[ωB97M-V/SMD//B3LYP-D4 with no outer waters] aqueous [Se(OH)3]⁺, trigonal pyramidal, singlet: smallest Wiberg bond order among the Se–OH bonds = 0.89, largest Se–hydroxide Wiberg bond order = 0.93